Calculated properties

When S [Cmcm, no. 63] is calculated with vdW-DF2, the effective mass of electrons is 0.36 m_e.

When Ti2FeIr2CuGa2 [P-4m2, no. 115] (100% unlike-species pairs, P-4m2 ordering) is calculated with GGA-PBEsol, the density of electronic states g(E) within roughly 0.4 eV on either side of the Fermi level is 0.564 states/eV per atom.

We ran GGA-PBEsol on LaCu2BiO2Se2 [P4mm, no. 99] and found that its theoretical Eg^dir is 0.305 eV.

We ran rSCAN on Ir4Sb4SeS3 [R3, no. 146] (remark: doubtful: it includes the strain energy of another functional's geometry) and found that its E_form is -0.57 eV atom⁻¹.

We ran vdW-DF3-opt1 on rutile TaO2 (under uniaxial strain of +2.25% in the [100] direction) and found that its density of electronic states g(E) within roughly 0.2 eV on either side of the Fermi level is 0.381 states/eV per atom.

We ran r2SCAN meta-GGA on Y4PdGa3 [Imm2, no. 44] and found that its theoretical E_gap is 0.00 eV.

We ran GGA-PBEsol on Co [Fm-3m] (-2% uniaxial strain along [001]) and found that its ρ is 9.413 g/cc, its ⟨dNN⟩ is 2.439 Å, its minimum first-shell distance around Co is 2.439 Å, its maximum first-shell Co–neighbour separation r_max is 2.473 Å and its mean transverse normal strain is 0.773 %. In experiments on unstrained Co (cubic, Fm-3m), the density is 8.67 g/cm³ (single crystal, 298 K, X-ray diffraction).

When ordered In0.5Al0.5Te [Cm, no. 8] is calculated with PET-OMAD-S (machine-learned potential) (remark: doubtful: the cell is unstable against strain in DFT), the bulk elastic modulus is 22 GPa.